Q: What does r2SCAN with HSE06 band edges + a polaron self-interaction correction give for a lithium-on-indium substitution in ordered In0.5Al0.5P (No. 115) (remark: may be too deep)?
A: The transition level above valence band (-1/-2) is 0.65 eV and the transition level below conduction band (-1/-2) is 1.61 eV.

Task: estimate the r2SCAN result for a free-standing 1.58 nm diameter [100] nanowire of Al3Ti (I4/mmm) (D022 structure, 48 atoms per repeat, as Al36Ti12).
Answer: share of the bulk's bonds lost in the ideal cut (bonds of up to 3.24 Å) 18 % and share of undercoordinated atoms in the ideal cut 54 %

Q: What does r2SCAN give for a Zn atom (bonded to 4 O; 3.94 Å from the defect) at an O vacancy (charge +2; the missing O was bonded to 2 In and 1 Ga; nearest metals In at 2.5 Å, Ga at 2.6 Å, In at 2.6 Å, In at 3.2 Å and In at 3.5 Å) in amorphous In-Ga-Zn oxide (In:Ga:Zn = 4:1:1) (remark: not checked against measurements; a learned potential made the glass; without the cell's charged background, about 0.2 eV higher per unit of positive charge; with the core hole its sign may differ)?
A: The initial-state Zn 1s binding-energy shift (relative to its element's mean in the defect-free film) is -0.29 eV and the initial-state Zn 1s binding-energy shift (relative to the same atom without the defect) is -0.18 eV.

Task: estimate the LAK on r2SCAN geometries result for a Zn atom (bonded to 5 O; 3.87 Å from the defect) at an O vacancy holding one H (charge +1; as H on metal; the missing O was bonded to 4 Zn; nearest metals Zn at 1.8 Å, Zn at 1.8 Å, Zn at 2.0 Å, Zn at 2.4 Å and Zn at 3.1 Å) in amorphous ternary oxide containing indium and zinc in a mole ratio of 1 to 2 (remark: such values missed their lab check; a learned potential made the glass).
Answer: quadrupole coupling C_Q of ⁶⁷Zn -12.0 MHz

Task: estimate the HSE06 result for the fluorine–hydrogen complex (F_O–H_i) in hafnon (hafnium orthosilicate) (charge -1, spin 1/2, about C1 symmetry, nucleus: F with 1 Si at 1.98 Å, 1 H at 2.03 Å and 2 Hf at 2.25 to 2.26 Å, part of the defect, 2.26 Å from the atom with the most spin) (remark: this charge is never the stable one).
Answer: net spin on the atom (in its Voronoi cell) 0.028 electrons and net p spin on the atom (in its PAW sphere) 0.002 electrons

Q: What does LAK on r2SCAN geometries give for an O atom (bonded to 4 Ga; 2.75 Å from the defect) at an O vacancy (charge +2; the missing O was bonded to 1 In and 2 Ga; nearest metals Ga at 2.2 Å, In at 2.3 Å, Ga at 2.7 Å, Ga at 2.9 Å and Ga at 3.3 Å) in amorphous ternary oxide containing indium and gallium in a mole ratio of 1 to 5 (remark: such values missed their lab check; a learned potential made the glass)?
A: The quadrupole coupling C_Q of ¹⁷O is -3.81 MHz.

Task: estimate the r2SCAN+rVV10 result for a parallel-plate capacitor of wurtzite-type Al0.67Sc0.33N(0001) with both Mo(110) plates grounded (8 cation planes thick, ordered alloy with zigzag chains of the rarer cation, bcc Mo strained to fit the film, abrupt single-domain model, with Sc in place of all the outermost cations at its top interface, polarized toward the top interface, planes counted from the interface that the polarization points away from) (remark: not checked against measurements).
Answer: out-of-plane polar cation-anion offset in cation plane 1 0.56 Å, out-of-plane polar cation-anion offset in cation plane 2 0.53 Å, out-of-plane polar cation-anion offset in cation plane 3 0.54 Å, out-of-plane polar cation-anion offset in cation plane 4 0.55 Å, out-of-plane polar cation-anion offset in cation plane 5 0.54 Å and out-of-plane polar cation-anion offset in cation plane 6 0.53 Å

Q: What does r2SCAN give for interstitial hydrogen in Ta4N5 (No. 87) (another low site, H next to 1 N, 1.22 Å from the nearest ideal N site)?
A: The Bader charge of H is 0.46 e and the Bader volume of H is 2.3 Å³.

Q: What does optB88-vdW on rev-vdW-DF2 geometries give for an ordered monolayer of the phosphonic acid C4H11O3P (R-PO(OH)2 → RPO3H* + ½ H2, R = butyl) on clean (100) facet of TiC (3.06 molecules per nm², 2 per cell) (remark: not checked against measurements; noisy by about 0.05 eV)?
A: The work function of the uncoated surface is 4.70 eV.

Q: What does r2SCAN give for a Zn atom (bonded to 3 O; to 5 O without the defect; 2.73 Å from the defect) at an O vacancy holding one H (charge -1; as H on metal; the missing O was bonded to 2 In, 1 Ga and 1 Zn; nearest metals In at 1.7 Å, Ga at 2.0 Å, In at 2.4 Å, Zn at 2.7 Å and Zn at 3.4 Å) in amorphous InGaZnO4 with a low mass density of 4.75 g cm⁻³ (remark: such values missed their lab check; a learned potential made the glass; it may ionize in a larger cell; metals trap two of the electrons, and in HSE06 such forms are almost never as stable as charge +1; the sign means little, as η is near 1)?
A: The quadrupole coupling C_Q of ⁶⁷Zn is -44.8 MHz and the field-gradient asymmetry η is 0.93.

Task: estimate the HSE06 result for the phosphorus–phosphorus complex (P_Si–P_Si) in alpha-quartz silicon dioxide (No. 154) (net spin 0 μB at charge +2 and 1 μB at charge +1) (remark: one charge is never the lowest (negative U); the pair isn't bound at some charges; one vibration describes it poorly; from an extrapolated curve; such barriers missed their lab check, and real ones can be far lower).
Answer: classical capture barrier from the configuration-coordinate curves (electron capture at charge +2) 0.02 eV, Marcus capture barrier (electron capture at charge +2) 0.02 eV and Marcus capture barrier (hole capture at charge +1) 0.09 eV

Task: estimate the RPBE on r2SCAN geometries result for Fe on Si's site in MoSi2 (I4/mmm) (remark: not checked against measurements; may not be converged with the cell's size).
Answer: solution energy (against bulk Fe and bulk Si) 1.86 eV

Task: estimate the r2SCAN+rVV10 result for a parallel bilayer of CdI2-type ZnBr2 on ZrS2 midway between AbC AbC and AbC BcA stacking (sites lettered from the bottom, anions in capitals, strained to a common lattice) (remark: not checked against measurements).
Answer: energy relative to AbC AbC stacking 15.84 meV per unit cell, interlayer spacing between the facing atomic planes 3.273 Å and electrostatic potential step (vacuum above minus below) 80.2 mV

Q: What does r2SCAN give for InGaZnO4 (R3m) with As on 11.1% of the In sites (1.4×10²¹ cm⁻³) (crystal with Ga and Zn in separate layers, periodic array of neutral dopants, at the undoped r2SCAN lattice, second-lowest competing form, site symmetry m) (remark: not checked against measurements)?
A: The energy relative to the preferred form with site symmetry m is 0.04 eV, the mean nearest-neighbor distance of As is 2.177 Å, the shortest nearest-neighbor distance of As is 1.968 Å, the longest nearest-neighbor distance of As is 2.402 Å and the displacement of As from the lattice site is 0.07 Å.

Q: What does r2SCAN with half a core hole give for an O atom (neighbours In at 2.16 Å (which has 6 O), In at 2.16 Å (6 O), In at 2.18 Å (6 O)) in amorphous ternary oxide containing indium and zinc in a mole ratio of 5 to 1 (defect-free, quenched sample 5, 1 eV broadening, energy scale calibrated to ZnO's measured peak) (remark: such values missed their lab check; a learned potential made the glass)?
A: The onset of the O K-edge absorption (where the cross-section reaches 0.25 Mb) is 530.59 eV, the centroid of the O K-edge absorption (over 528 to 548 eV) is 538.01 eV, the peak energy of the O K-edge absorption (1st of 3 peaks) is 532.6 eV, the peak energy of the O K-edge absorption (2nd of 3 peaks) is 537.1 eV and the peak energy of the O K-edge absorption (3rd of 3 peaks) is 543.0 eV.

Q: What does r2SCAN give for an indium-on-scandium substitution in AlSc (No. 221) (rich limits set by the pure elements or spontaneous vacancies, ignoring other compounds) (remark: not checked against measurements)?
A: The solution energy (Sc-rich, In from bulk In) is 1.34 eV and the solution energy (Al-rich, In from bulk In) is 0.36 eV.

Q: What does DD-PBE0 on HSE06 geometries give for a germanium-on-lanthanum substitution in hexagonal lanthanum(III) oxide (No. 164) (charge 0, spin 1/2, about C3v symmetry) (remark: this charge is never the stable one)?
A: The net spin on all the Ge atoms is 0.43 electrons, the net spin on all the La atoms is 0.06 electrons and the net spin on all the O atoms is 0.51 electrons.

Q: What does PBEsol on HSE06 geometries give for the bismuth–carbon complex (Bi_Si–C_Si) in diamond cubic silicon (charge 0, spin 1/2, about C3v symmetry, nucleus: Si with 4 Si at 2.33 to 2.36 Å, 6.46 Å from the atom with the most spin, mean of 3 alike)?
A: The net spin on the atom (in its Voronoi cell) is 0.015 electrons.

Task: estimate the optB88-vdW//rev-vdW-DF2 result for the reaction Sc(acac)3* → Sc(acac)2* + acac* on Al/Sc-terminated Al3Sc(111) precovered with 15.3 Al per nm² (2.03 nm² cell, acac: acetylacetonate) (remark: the same calculation in rev-vdW-DF2 missed its lab check on clean surfaces' barriers; the barrier may be far too high, as the path may not begin at the reactant's lowest pose; the surface itself rearranges; DFT didn't follow the whole path).
Answer: energy of the transition state relative to the gas-phase reactant -1.77 eV

Task: estimate the r2SCAN result for Mg-substituted Pbca Hf0.25Zr0.75O2 (antipolar orthorhombic), Mg/(all cations) = 3.12%, compensating O vacancy site fraction = 1.56% (stress-free, one quasi-random Zr24Hf7MgO63 cell) (remark: not checked against measurements).
Answer: calculated band gap (counting any defect levels) 4.2 eV

Task: estimate the ωB97M-V//ωB97X-D3(BJ) result for the gas-phase reactant complex of RuOF4 + (CH3)2NNH2 -> RuO(CH3N(CH3)NH)F3 + HF (protolysis) (singlet) (remark: not checked against measurements).
Answer: enthalpy at 298 K relative to the separated reactants -122.0 kJ/mol

Q: What does r2SCAN give for an O atom (bonded to 2 In and 1 Zn; 3.17 Å from the defect) at an O vacancy (charge +2; the missing O was bonded to 2 In, 1 Ga and 1 Zn; nearest metals In at 2.1 Å, Ga at 2.4 Å, In at 2.7 Å, Zn at 2.7 Å and In at 3.5 Å) in a-In–Ga–Zn–O with cation ratio In:Ga:Zn = 2:1:1 (remark: not checked against measurements; a learned potential made the glass; without the cell's charged background, about 0.2 eV higher per unit of positive charge; with the core hole its sign may differ)?
A: The initial-state O 1s binding-energy shift (relative to its element's mean in the defect-free film) is -0.33 eV and the initial-state O 1s binding-energy shift (relative to the same atom without the defect) is -0.12 eV.

Task: estimate the RPBE on r2SCAN+rVV10 geometries result for one Li atom on free-standing monolayer 1H-MoS2 with one S vacancy in the upper face, at 6% biaxial tension (remark: not checked against measurements).
Answer: barrier to pass through the sheet from where it lands (from above) 2.37 eV and barrier to pass through the sheet from where it lands (from below) 2.48 eV

Task: estimate the rev-vdW-DF2 result for the reaction NiCp2* → Ni(Cp)* + (Cp)* on Ni/Si-terminated NiSi(111) precovered with 5.2 Cl per nm² (1.54 nm² cell) (remark: this method missed its lab check on clean surfaces' barriers; the layer rearranges into a higher form than its reference, and a lower one may exist; the search may have missed a lower arrangement of the layer; DFT didn't follow the whole path; the clean surface's value is doubtful).
Answer: energy of the transition state less that on the clean surface, both relative to the gas 0.81 eV

Q: What does rev-vdW-DF2 give for a single Ga atom adsorbed on the distorted bare (100) surface of cubic TaN (remark: the same calculation in r2SCAN+rVV10 missed its lab check on metal adatoms; a soft, vacancy-free slab, unlike the real crystal)?
A: The adsorption energy from the free atom (negative if bound) is -2.555 eV.

Task: estimate the HISS result for interstitial hydrogen in θ-aluminium oxide (No. 12) (net spin 1 μB at charge 0 and 0 μB at charge -1) (remark: one charge is never the lowest (negative U); such values missed their lab check).
Answer: relaxation energy (charge 0, from the geometry of charge -1) 2.36 eV, Huang Rhys factor (charge 0, from the geometry of charge -1) 29, effective phonon energy (charge 0, along the 0/-1 configuration coordinate) 77 meV, relaxation energy (charge -1, from the geometry of charge 0) 2.98 eV, Huang Rhys factor (charge -1, from the geometry of charge 0) 33 and effective phonon energy (charge -1, along the 0/-1 configuration coordinate) 90 meV

Task: estimate the r2SCAN + T-matrix and Boltzmann transport result for a zirconium-on-indium substitution in wurtzite indium(III) nitride (No. 186) (charge +1, no free-carrier scattering, 1e20 defects/cm³, averaged over directions) (remark: this method missed its lab check on dopants that give free carriers; the defect's scattering is probably a little low).
Answer: reduction of the lattice thermal conductivity at 300 K 29 % and added thermal resistivity at 300 K 3.5 m K/kW

Q: What does r2SCAN give for an O atom (neighbours Zn at 1.93 Å (which has 4 O), Zn at 2.03 Å (4 O), Zn at 2.11 Å (4 O), In at 2.15 Å (5 O); 2.37 Å from the defect) at an O vacancy with one H 3.5 Å away (charge -1; as H on metal; the missing O was bonded to 1 In and 3 Zn; the metals nearest to the vacant site are Zn at 1.5 Å, Zn at 2.0 Å, Zn at 2.1 Å, In at 2.1 Å and In at 3.5 Å) in amorphous ternary oxide containing indium and zinc in a mole ratio of 1 to 3 (remark: not checked against measurements; a learned potential made the glass; it may ionize in a larger cell; metals trap two of the electrons, and in HSE06 such forms are almost never as stable as charge +1; without the cell's charged background, about 0.2 eV higher per unit of positive charge; with the core hole its sign may differ)?
A: The initial-state O 1s binding-energy shift (relative to its element's mean in the defect-free film) is -0.23 eV and the initial-state O 1s binding-energy shift (relative to the same atom without the defect) is -0.35 eV.

Task: estimate the TASK result for V_Ga near the Al2SiO5/(0001)-oriented GaN interface (4.1 Å into the GaN from interface 2, the N face, (000-1), of GaN against Al2SiO5, at a site bonded to 4 N) (remark: one site in one model; the defect moves or rebonds away from this site; includes a wider rearrangement of the stack; not converged with the cell's size; an unsure charge correction; the same calculation in HSE06 missed its lab check).
Answer: effective correlation energy U (charge +3) 0.13 eV

Q: What does r2SCAN give for a Zn atom (bonded to 4 O; 2.61 Å from the defect) at interstitial H (charge -1; as a hydroxyl; nearest metals In at 2.4 Å, In at 2.5 Å, Zn at 2.6 Å, In at 2.7 Å and In at 2.8 Å) in amorphous ternary oxide containing indium and zinc in a mole ratio of 2 to 1 (remark: such values missed their lab check; a learned potential made the glass; it may ionize in a larger cell; metals trap two of the electrons, and in HSE06 such forms are almost never as stable as charge +1; includes a lasting rearrangement of the glass)?
A: The quadrupole coupling C_Q of ⁶⁷Zn is 25.8 MHz and the field-gradient asymmetry η is 0.53.

Q: What does r2SCAN give for a free-standing 0.44 nm diameter [100] nanowire of HfN (Fm-3m) (6 atoms per repeat, as Hf3N3) (remark: magnetic here, unlike the bulk, perhaps spuriously; another spin state competes)?
A: The density of states at the Fermi level is 0.546 states/(eV atom).

Task: estimate the r2SCAN result for an O atom (bonded to 2 In and 2 Ga; 3.38 Å from the defect) at an O vacancy with one H 3.6 Å away (charge -1; as H on metal; the missing O was bonded to 3 In; the metals nearest to the vacant site are Ga at 1.7 Å, In at 1.7 Å, In at 2.3 Å, In at 3.1 Å and In at 3.1 Å) in a-In–Ga–Zn–O with cation ratio In:Ga:Zn = 3:1:1 (remark: such values missed their lab check; a learned potential made the glass; it may ionize in a larger cell; metals trap two of the electrons, and in HSE06 such forms are almost never as stable as charge +1; the sign means little, as η is near 1).
Answer: quadrupole coupling C_Q of ¹⁷O -3.13 MHz and field-gradient asymmetry η 0.99